Calculated properties

With optB88-vdW//r2SCAN+rVV10, we obtain for the reaction OH* + APTES → C9H22NO3Si* + H2O (APTES = (3-aminopropyl)triethoxysilane) on amorphous Al2O3 with 7.2 OH per nm² (1.11 nm² cell) (remark: r2SCAN+rVV10 missed its lab check on barriers; a lower path may exist; crowded by its periodic images; one patch of a glass that a learned potential made; the slab has a lower form) a transition-state energy relative to the adsorbed state of 1.63 eV and a transition-state energy relative to the separated reactants of -0.86 eV.
Calculations on cubic BaPtSi [No. 198] (geometry optimized at the r²SCAN level) with PBEsol yield a ρ₀λ product (constant mean free path approximation) of 43.3 ×10⁻¹⁶ Ω m².
With HSE06 (partly with r2SCAN force constants) + T-matrix and Boltzmann transport, we obtain for O on P's site in zinc-blende InP [F-43m] (neutral, 1 unpaired electron) (remark: the same calculation in r2SCAN missed its lab check; leaves out scattering by the defect's spin or reorientation) a κ_lat(300 K) at a defect concentration of 1×10¹⁷ cm⁻³ of 71.7 W/(m K), a lattice thermal conductivity at 300 K for a defect concentration of 1 × 10¹⁸ cm⁻³ of 71.2 W/(m K), a kL (300 K, defect conc. 1e19 cm⁻³) of 67.3 W/(m K), a lattice thermal conductivity at 300 K for a defect concentration of 1 × 10²⁰ cm⁻³ of 47.7 W/(m K) and a phonon thermal conductivity at 300 K and a defect density of 1 × 10²¹ cm⁻³ of 22.3 W/(m K).
With PBE0-D3(BJ)//ωB97X-D3(BJ), we obtain for an intermediate in the gas-phase ligand metathesis MoO₂Cl₂ + BH₃ → MoH(O)₂Cl + BH₂Cl (singlet, whose only reacting bonds are the old Mo-Cl and the new Mo-H, off the path) (remark: not checked against measurements) a H(298 K) − ΣH(free reactants, 298 K) of -81.8 kJ/mol.
With optB88-vdW//r2SCAN+rVV10, we obtain for tricarbonyl(1,3-cyclohexadiene)ruthenium adsorbed on a full inhibitor layer of ethanol (bound by EtOH → C2H5O* + ½ H2; 5.7 per nm²), less one molecule per cell, on bare Ru(0001) (1.57 nm² cell) (remark: not checked against measurements; it binds more strongly between the inhibitors) a molecular adsorption energy (negative if bound) of -0.88 eV.
With RPBE//rev-vdW-DF2, we obtain for the reaction CH3C* → CH3* + C* on Sc/Si-terminated ScSi(010) (axes c < a < b) an activation energy from the adsorbed reactant of 1.46 eV.
Calculations on wurtzite GaN alloyed with Be at 2.08% of the metal sites and O at 2.08% of the non-metal sites (zero stress, single Ga₄₇BeN₄₇O SQS, lowest-energy unconstrained switching path found, 48 f.u. reversed) with HSE06 on r2SCAN+rVV10 geometries yield a calculated Eg (at the transition state) of 3.1 eV.
With DD-r2SCAN, we obtain for titanium substituting for germanium in argutite (GeO₂) (total magnetic moment 0 μB for q = 0 and 1 μB for q = -1) (remark: such values missed their lab check) a Franck–Condon shift dFC in charge state 0, from the geometry of charge state -1 of 0.91 eV, a dimensionless Huang–Rhys coupling constant S for the defect relaxing in charge state 0 from its charge -1 geometry of 12, an effective vibrational quantum ħΩ at charge 0 along the generalized coordinate Q between charge states 0 and -1 of 72 meV, a Franck–Condon shift dFC in charge state -1, from the geometry of charge state 0 of 0.90 eV, a dimensionless Huang–Rhys coupling constant S for the defect relaxing in charge state -1 from its charge 0 geometry of 12 and an effective vibrational quantum ħΩ at charge -1 along the generalized coordinate Q between charge states 0 and -1 of 71 meV.
With RPBE//rev-vdW-DF2, we obtain for the dissociation of adsorbed CF₃C(O)₂CHC(O)CF₂O into adsorbed CF₃C(O)₂CHC(O)CFO and F on Cu(111) (remark: the saddle is mainly another motion than the bond's breaking) an activation energy from the adsorbed reactant of 0.18 eV.
Calculations on one H atom captured in an O vacancy in a-InGaZnO_x (In:Ga:Zn = 2:1:1) (Ga–H–Zn bridge in charge state +1, Ga–H 1.62 Å, H–Zn 1.99 Å, min. H···O separation 2.55 Å) with r2SCAN (remark: a learned potential made the glass; this method's wavenumbers just missed their lab check) yield a highest H vibrational frequency in the harmonic approximation of 1644 cm^-1 and a net charge on H by Bader partitioning of -0.44 e.
With PBEsol (partly with r2SCAN force constants) + T-matrix and Boltzmann transport, we obtain for calcium substituting for carbon in 3C-SiC [No. 216] (1×10²⁰ defects per cm³ in the +3 charge state, 1 unpaired spin each, Ca displaced from the lattice site, without phonon-carrier scattering) (remark: the same calculation in r2SCAN missed its lab check on dopants that give free carriers; the defect's scattering is probably a little low; leaves out scattering by the defect's spin or reorientation; may not be converged in the phonon mesh; from a small supercell, whose images affect the defect strongly) a relative decrease in lattice thermal conductivity κL at 300 K of 67 % and a thermal resistivity increment ΔW (300 K) of 4.2 m K/kW.
With r2SCAN, we obtain for nitrogen vacancy near the Si₃N₄/Si(111) interface (z = 1.2 Å into a-Si₃N₄ (z = 0 at interface 2), bonding neighbors: 3 Si) (remark: one site in one model; the same calculation in HSE06 missed its lab check) a defect effective U parameter centered on charge state 0 of 0.64 eV.
Calculations on the reaction CH2C* → CHC* + H* on N/Ti-terminated TiN(100) with harmonic transition-state theory on RPBE//rev-vdW-DF2 yield a 200 °C forward rate constant, log10(k/s⁻¹) of 0.6, a 300 °C forward rate constant, log10(k/s⁻¹) of 3.0, a 400 °C forward rate constant, log10(k/s⁻¹) of 4.6 and a log₁₀(k_−1/s⁻¹), reverse step, per site with θ = 1 for each reacting adsorbate, T = 300 °C of 5.4.
With LDA, we obtain for wurtzite ZnO doped with 33.3% Mg on the cation sites (fully relaxed, single Zn₃₂Mg₁₆O₄₈ SQS) (remark: the same calculation in HSE06 missed its lab check) a calculated Eg (counting any defect levels) of 1.6 eV.
Calculations on Ti migration by the interstitial mechanism in Si2N2O [Cmc21] (path: the lowest for long-range travel along one line, charge +2) with r2SCAN (remark: a rival form or path lies close; not checked against measurements) yield an activation volume for migration (positive when the barrier increases with pressure) of 7.3 Å^3.
Calculations on transfer of the cyclo-C(CH₂)CHCHCHCHCH ligand from the Mo adatom of Mo(cyclo-C(CH₂)CHCHCHCHCH)* to the Mo(110) surface with harmonic transition-state theory on rev-vdW-DF2 (remark: this method missed its lab check on barriers) yield a 200 °C forward rate constant, log10(k/s⁻¹) of 5.9, a 300 °C forward rate constant, log10(k/s⁻¹) of 7.1, a 400 °C forward rate constant, log10(k/s⁻¹) of 7.9 and a log₁₀(k_−1/s⁻¹), reverse step, per site with θ = 1 for each reacting adsorbate, T = 300 °C of 6.3.